First-principles data

Q: What does SevenNet-0 (machine-learned potential) give for VZr3C4 (Pm-3m)?
A: The bulk modulus B_0 is 246 GPa.

Task: estimate the GFN1-xTB (tight binding) result for Al3P2As (Cm).
Answer: bulk modulus B_0 69 GPa

Task: estimate the PBE+D4 result for ordered AlP0.5Sb0.5 (P-4m2).
Answer: bulk modulus B_0 68 GPa

Task: estimate the SevenNet-0+D3(BJ) (machine-learned potential) result for ZrMg2SiO6 (R3).
Answer: bulk modulus B_0 146 GPa

Q: What does PET-OMat-S (machine-learned potential) give for RuTe2 (Pa-3)?
A: The bulk modulus B_0 is 113 GPa.

Task: estimate the MACE-MPA-0 (machine-learned potential) result for NiMn2Fe (P4/mmm) (using the FePt2Ni cell parameters).
Answer: bulk modulus B_0 56 GPa

Q: What does PET-OMat-S (machine-learned potential) give for Al2Au2Th (P4/nmm)?
A: The bulk modulus B_0 is 113 GPa.

Q: What does MACE-MPA-0 (machine-learned potential) give for GeSi11 (P3m1)?
A: The bulk modulus B_0 is 85 GPa.

Task: estimate the Stillinger-Weber (force field) result for Zn2Hg2S3Se (Pm).
Answer: bulk modulus B_0 72 GPa

Task: estimate the r2SCAN+rVV10 result for bcc molybdenum.
Answer: bulk modulus B_0 280 GPa
Measurements on it find a bulk modulus of 261 GPa (fiber).

Task: estimate the r2SCAN meta-GGA result for GaAlAsSb (P3m1) (on the lattice of GaAlPSb).
Answer: bulk modulus B_0 80 GPa

Task: estimate the DFT-LDA result for ordered Si0.5Ge0.5 (Imm2).
Answer: bulk modulus B_0 85 GPa